Calculated properties

(1 1 0) TiVCoAl surface (F-43m, cubic), d_slab = 10.5 Å / TASK (remark: doubtful) / largest local magnetic moment (spin contribution): 2.625 μ_B
CaNbB4 (P6/mmm), (11-20) surface, 4.6 Å film / HSE12s (remark: doubtful: it includes the strain energy of another functional's geometry) / specific surface energy: 2.7 J m⁻²